First-principles data

Calculations on intermetallic Sr2Pb (space group Fm-3m, No. 225) with LDA (remark: doubtful) yield an average electron effective mass of 0.12 m_e.
With optB88-vdW, we obtain for intermetallic Cu2IrMg (space group P4/mmm, No. 123) (remark: doubtful: it includes the strain energy of another functional's geometry) a ΔHf of -0.2 eV atom⁻¹.
With GGA-PBEsol, we obtain for ordered Al0.75Ga0.25P0.25Sb0.75 (space group Amm2, No. 38) a transverse acoustic velocity vT in polycrystalline form of 2.706 km/s and a Debye characteristic temperature from elastic data of 299.8 K.
With GGA-PBEsol, we obtain for BeZnSeTe (space group Pmm2) an average volume per atom of 22 Å^3/atom.
With DD-RSH-CAM, we obtain for Au2AsPO8 (space group C2, No. 5) (ε_[010] = +3.6%, uniaxial) a calculated smallest valence-to-conduction band gap at the same k-point of 5.404 eV.
With GGA-PBEsol, we obtain for MgIn (space group P4/mmm) a calculated density of 5.145 g/cm3, an avg. NN distance rNN of 3.145 angstrom, a lattice parameter along the a axis of 3.213 angstrom, a cell length c of 4.349 angstrom and an average distance from the Mg site to its 12 nearest neighbors of 3.168 angstrom. As measured, MgIn (P4/mmm) has a = 3.24, c = 4.38 Å (L1_0 (AuCu type)).
Calculations on Na3MnH6 (sodium manganese hydride) (space group R-3, No. 148) with HSE06 yield an average volume per atom of 11 Å^3/atom.
Calculations on In3TiRh4 (space group P4/mmm) with GGA-PBEsol yield an average volume per atom of 16 Å^3/atom.